Computed values

crystal  space group  theory  calculated band gap [eV]
Ca2ZrO4  Pbam, No. 55  DD-r²SCANH with spin-orbit coupling  6.66